rev-vdW-DF2 predicts that RuOCp adsorbed on Ru(0001) has a shortest Ru(adsorbate)–Ru(surface) bond length of 2.53 angstrom, a minimum bond length from adsorbed-species oxygen to surface ruthenium of 2.04 angstrom, a longest ruthenium-carbon bond length in the adsorbate of 2.23 angstrom, a longest C-C bond length in the adsorbate of 1.44 angstrom and an intramolecular Ru–O bond length of the adsorbed species of 2.09 angstrom.